First-principles data

Calculations on BiIPSb (P3m1) with PET-OMAD-S (machine-learned potential) (remark: doubtful: it includes the strain energy of another functional's geometry) yield a heat of formation of -0.04 eV atom⁻¹.
With MACE-MPA-0 (machine-learned potential), we obtain for Cl₂Cs₃I (P-6m2) (remark: without LO-TO splitting) a highest optical phonon frequency at Γ of 148 cm^-1.
Calculations on LiBS₂ (lithium metathioborate) (R3m) (P = 2 GPa) with AM05 yield an electron effective mass m* of 0.44 mₑ.
With r2SCAN, we obtain for NaPb₃ (P4/mmm) (remark: doubtful) an electronic DOS in a window of about ±0.2 eV centered on the Fermi energy of 0.483 states/eV per atom and a mean Fermi velocity ⟨vF⟩ of 5.876 10⁵ m/s.
Calculations on SnSi7C4Ge4 (P3m1) (-0.8% biaxial strain in the (0001) plane) with PET-OMat-S (machine-learned potential) yield an average volume per atom of 16.2 Å³/atom.
Calculations on a sheet of GeSb2STe3 (-0.8% uniaxial strain along a shortest lattice vector) with PBEsol (remark: doubtful) yield an IP of 4.41 eV.
Calculations on ordered SrHf₀.₅Zr₀.₅O₃ (P4/m) with r2SCAN yield a directional harmonic mean hole mass ⟨1/mh*⟩⁻¹ of 1.267 mₑ.
With PBE, we obtain for La₅Sn₃ (P6₃/mcm) a heat of formation of -0.70 eV atom⁻¹.